{"compound": "monoclinic Ga₃Pt₄Zn₃", "space_group": "P2/m", "system": "+1.6% isotropic strain within the (001) plane", "method": "GGA-PBE", "density of states within about 0.2 eV of the Fermi level [states/eV per atom]": 0.371, "energy relative to the unstrained cell [meV/atom]": 4.746, "mean in-plane stress, positive in tension [GPa]": 2.788}